Calculated properties

gas-phase electron-impact dissociative ionization CHBrI₂ + e⁻ → Br⁺ + CHI₂ + 2e⁻; B2GP-PLYP-D3(BJ)//ωB97X-D3(BJ) (remark: this method's mean absolute error is over its lab check's limit); thermodynamic threshold energy at 0 K 14.15 eV
gas-phase dissociative electron attachment e⁻ + ZrCp(NH2)3 → ZrCp(NH2)2 + NH2⁻; B2GP-PLYP-D3(BJ)//ωB97X-D3(BJ) (remark: not checked against measurements); thermodynamic threshold energy at 0 K 3.41 eV
gas-phase dissociative ionization e⁻ + SiCl3(dmp) → SiCl3⁺ + dmp + 2 e⁻, dmp: 3-dimethylaminopropyl; B2GP-PLYP-D3(BJ)//ωB97X-D3(BJ) (remark: not checked against measurements); thermodynamic threshold energy at 0 K 11.74 eV
gas-phase dissociative electron attachment e⁻ + CH2OMe → OCH3 + CH2⁻, parent molecule: methoxymethyl radical; CCSD(T)//ωB97X-D3(BJ) (remark: not checked against measurements); thermodynamic threshold energy at 0 K 3.51 eV
electron-attachment-induced fragmentation of vapor-phase C₃F₆ into CF₃CCF₂⁻ and neutral F, parent molecule: hexafluoropropene; PBE0-D3(BJ)//ωB97X-D3(BJ) (remark: not checked against measurements); thermodynamic threshold energy at 0 K 2.20 eV
TaCl₄ + Cl⁻ channel of DEA to gaseous TaCl₅; r2SCAN-D4//ωB97X-D3(BJ) (remark: not checked against measurements); thermodynamic threshold energy at 0 K 0.20 eV
dissociative (e,2e) reaction of gas-phase ZrCl₃(OCH₂CF₃) leading to neutral ZrCl₃ and structurally rearranged OCH₂CF₃⁺; PBE0-D3(BJ)//ωB97X-D3(BJ) (remark: not checked against measurements); thermodynamic threshold energy at 0 K 12.78 eV
polar dissociation of an isolated HfOCl molecule to HfO⁺ and Cl⁻ by electron impact; CCSD(T)//ωB97X-D3(BJ) (remark: not checked against measurements); thermodynamic threshold energy at 0 K 8.46 eV